Computed values

formula & symmetry & method & CIELAB lightness & CIELAB a* & color parameter b* & chroma (C*$_{ab}$) \\
\hline
TmRuGe & Pnma & DFT (r2SCAN) & 74 & 0.00 & 2 & 2 \\